When orthorhombic Cd3O7Pb2 (Cmc2_1, #36) is calculated with r2SCANh, the formation energy per atom is -1.10 eV/atom.